DFT results

Compound & Case & Theory & Remark & net Bader charge of the reacting H at the TS [e] & net Bader charge of the reacting La at the TS [e] \\
\hline
hydroxylated α-Al₂O₃ (0001) with a bridging OH density of 15.3 nm⁻² & reaction O-H* + O-La(OH)2* → (O)2La(OH)* + H2O (condensation; following O-H* + LaCp3 → O-La(C5H5)2* + CpH and then O-La(C5H5)2* + H2O → O-La(C5H5)(OH)* + CpH and then O-La(C5H5)(OH)* + H2O → O-La(OH)2* + CpH; the grafted La is bonded to one O and two OH of the surface), in-plane supercell area of 1.37 nm² & r2SCAN+rVV10 & charges from the smooth valence density & 0.64 & 2.20 \\